Computed values

With LAK on r2SCAN geometries, we obtain for an O atom (bonded to 1 Ga and 3 Zn; 3.68 Å from the defect) at interstitial H (charge +1; as a hydroxyl; nearest metals Ga at 2.3 Å, In at 2.6 Å, Ga at 2.8 Å, Ga at 2.8 Å and Ga at 2.9 Å) in amorphous mixed oxide of indium, gallium and zinc in the atomic proportions 1:2:1 (remark: such values missed their lab check; a learned potential made the glass) a ¹⁷O quadrupolar coupling constant C_Q of 1.37 MHz.
With optB88-vdW//rev-vdW-DF2, we obtain for the reaction Ti(CH3CH(CH3)O)4* → TiO(CH3CH(CH3)O)3* + CH3CHCH3* on N/Ti-terminated TiN(100) (remark: this method puts whole depositions too far uphill) an energy of reaction with all species adsorbed separately of -0.32 eV.